Calculated properties

1. Rb2CdGeTe4 [I-42m]: r2SCAN lattice constant a 8.892 Å, length of lattice vector c 7.344 Å, calculated density 4.955 g cm⁻³, mean nearest-neighbour distance 2.917 Å
2. HfZr2Ni4As4 [Pm]: PBEsol power reflection coefficient at 589 nm 51.29 %, n at 589 nm 3.531, extinction coefficient κ (λ = 589 nm) 2.910, n at 193 nm 2.078, extinction coefficient κ (λ = 193 nm) 2.214
3. CrZn₃ [I4/mmm]: r2SCAN+rVV10 calculated electronic band gap 0.00 eV
4. PtS (platinum monosulfide) [P6₃mc]: r2SCAN calculated density 10.01 g cm⁻³, mean nearest-neighbour distance 2.315 Å, lattice constant a 3.570 Å, length of lattice vector c 6.829 Å, min. NN distance for Pt 2.315 Å; vs measured: PtS (tetragonal, P42/mmc): density = 10.25 g/cm³ (298 K)
5. LuBiC₃N₆ [R3], -1% isotropic strain within the (0001) plane: HSE06 CBM effective mass 1.09 mₑ
6. AlGeTaO₆ [P4₂nm], +2% axial strain in the [001] direction: PBEsol hole effective mass (harmonic mean over directions) 1.580 mₑ, energy difference ΔE with respect to the unstrained lattice 4.749 meV/atom, applied uniaxial stress (σ > 0 for tension) 7.714 GPa
7. Hf3RhFe2Al3 [P-62m]: PBEsol+DMFT largest long-lived d-shell local moment in the paramagnetic state 0.332 μB, maximum short-time (τ = 0) d-shell moment 1.776 μB, mass enhancement m*/m 1.235
8. Sr₅B₃O₉F [Cm], in the Ca₅B₃O₉F lattice: PBEsol CBM effective mass 0.59 mₑ
9. delafossite copper indium oxide, [1-100]–[11-20] shear strain: +3%: HLE16 calculated electronic band gap 1.10 eV
10. FrRbK₂Cl₄ [P2/m]: PBEsol εs 5.9
11. Sc4IrCu3 [P4/mmm]: PBEsol electronic density of states near the Fermi level (within about 0.2 eV) 0.728 states/eV per atom, isotropic shear modulus μ (Hill approximation) 43.16 GPa, Hill-averaged Young's modulus 114.8 GPa, C11 148.7 GPa, C12 97.87 GPa, C13 91.88 GPa
12. SrCo₃O₄ [Cmmm]: PBEsol+U calculated electronic band gap 0.00 eV
13. RuPt₂AgAu₄ [R-3m]: MACE-MPA-0 (machine-learned potential) C11 240.0 GPa, C12 142.8 GPa, C13 102.7 GPa, C33 262.7 GPa, C44 18.19 GPa
14. CI₅NS₂ [P-1]: GLLB-SC calculated electronic band gap 2.78 eV
15. Ni₂AgS₄ [P2/m], -0.8% isotropic strain within the (001) plane: PET-OMat-S (machine-learned potential) atomic volume 17.2 Å³ per atom
16. Hf4MoCN4 [I4mm]: MS0 enthalpy of formation -1.30 eV per atom
17. Pb₂Sn₆Se₇S [Cm]: PBEsol (remark: doubtful: the gap is so narrow that the bands may be inverted) CBM effective mass 0.18 mₑ
18. V₃Mn₄Si [R-3m]: PET-OMat-S (machine-learned potential) C44 128.4 GPa, ν_VRH 0.259, polycrystalline longitudinal elastic wave velocity vl 7.178 km s⁻¹, transverse sound velocity vt of the polycrystalline aggregate 4.096 km s⁻¹, Debye characteristic temperature from elastic data 598.5 K
19. Mo₂S₂SeTe, two-dimensional structure, biaxial strain ε∥ = +0.8%: r2SCAN+rVV10 (remark: doubtful) electron affinity 4.46 eV
20. CsCl-type MgY: LDA (remark: without LO-TO splitting) highest phonon wavenumber at q = 0 (without LO–TO splitting) 234 cm^-1
21. MgCd₃Te₄ [Amm2]: HSE06 energy difference ΔE with respect to the I-42m ordered configuration -0.004 meV/atom
22. Mn₃Pd₄In [I4/mmm], under 2 GPa pressure: r2SCAN (remark: not the ground state) electronic density of states near the Fermi level (within about 0.2 eV) 0.322 states/eV per atom, spin polarization near the Fermi level -4.82 %, maximum atom-resolved spin moment 4.187 μB
23. MgSi2 [P42/mnm]: MGGAC electronic density of states near the Fermi level (within about 0.2 eV) 0.265 states/eV per atom
24. LaY5Bi6 [C2/m], -2.4% uniaxial strain along [100], other dimensions held: r2SCAN calculated electronic band gap 0.00 eV
25. Rb₂TlTb₃S₆ [C2/m], under 0.5 GPa pressure: r2SCAN maximum atom-resolved spin moment 5.809 μB
26. H₆VO₃F₃ [R3m], under 1.5 GPa pressure: v2-sregTM magnetic moment per atom 0.15 μB per atom
27. BaNiCl₆ [R-3m]: WC (remark: doubtful: it includes the strain energy of another functional's geometry) enthalpy of formation -1.22 eV per atom
28. HfZr₂PdNi₃Sb₄ [Pm]: SevenNet-l3i5 (machine-learned potential) enthalpy of formation -0.56 eV per atom
29. Sc₄SnTe₄ [C2/m]: PET-OMAD-S (machine-learned potential) enthalpy of formation -1.10 eV per atom
30. VPt₃Se₆Te₂ [P3m1], +1% axial strain in the [11-20] direction: r2SCAN+D3(BJ) lattice constant a 3.773 Å, length of lattice vector c 21.02 Å, calculated density 8.679 g cm⁻³, mean nearest-neighbour distance 2.560 Å, minimum distance from Te to its nearest neighbors 2.645 Å, distance from Te to its farthest first-shell neighbor 2.653 Å
31. C18H19Br2FeN6O3S2 [Cc]: LDA maximum atom-resolved spin moment 3.907 μB
32. CoRuCu₁₀ [Pm]: HSEsol (remark: doubtful) magnetic moment per atom 0.30 μB per atom